First-principles data

AlBN₂ [P4̄m2], at 5 gigapascals / B1WC / calculated minimum vertical band gap: 4.304 eV